Simulation summary

Compound	Space group	Case	Theory	Density of states within about 0.2 eV of the Fermi energy [states/eV per atom]
RuO2	P42/mnm	(001) surface, 6.2 Å film	PBE	0.585